Computed values

Formula & System & Method & Remark & Result \\
\hline
hydroxylated (1̄11) surface of monoclinic HfO₂ with terminal and bridging OH coverages of 2.3 and 2.3 nm⁻², respectively & reaction Ru(tmm)(CO)3 → RuC7H6O3* (in which the surface's O-H bond parts; Ru(tmm)(CO)3 = tricarbonyl(trimethylenemethane)ruthenium) at a full inhibitor layer of (dimethylamino)trimethylsilane (bound by SiMe3(NMe2) + H* → SiC3H9* + C2H7N; 3.1 per nm²), less one molecule per cell,, 1.31 nm² cell, gas at 10 Pa & transition-state theory on rev-vdW-DF2//r2SCAN+rVV10 & not checked against measurements; the product can fall back, so it assumes a further step that takes 1 s; the reference layer relaxed to a lower form; with estimated vibrations & log10 of the net rate per site in s⁻¹, ignoring competing reactions (150 °C) -14.9; log10 of the net rate per site in s⁻¹, ignoring competing reactions (250 °C) -15.0; log10 of the net rate per site in s⁻¹, ignoring competing reactions (350 °C) -15.0 \\
bare W(110) surface & tris(dimethylamino)silane adsorbed on a full inhibitor layer of aniline (bound by aniline → C6H6N* + ½ H2; 2.7 per nm²), 1.48 nm² cell & optB88-vdW//r2SCAN+rVV10 & not checked against measurements & molecular adsorption energy (negative if bound) -0.99 eV \\